| formula | system | method | remark | mean Born dynamical charge of silicon in the a direction [e] | average Z*_bb(Si) [e] | average c-axis Born charge of silicon [e] | mean Born dynamical charge of oxygen in the a direction [e] | average Z*_bb(O) [e] | average c-axis Born charge of oxygen [e] |
|---|---|---|---|---|---|---|---|---|---|
| perovskite cell of 8 SrHfO3 units with 1 of its hafnium atoms replaced by silicon | stress-free, space group R-3, pseudocubic axes a ≤ b ≤ c | PBEsol on r²SCAN+rVV10 geometries | not checked against measurements | 4.65 | 4.65 | 4.65 | -2.69 | -2.69 | -2.69 |